First-principles data

HfZr$_3$F$_8$ (space group No. 160) was studied in LDA (remark: doubtful: it includes the strain energy of another functional's geometry), where its formation energy per atom equals -3.07 eV/atom.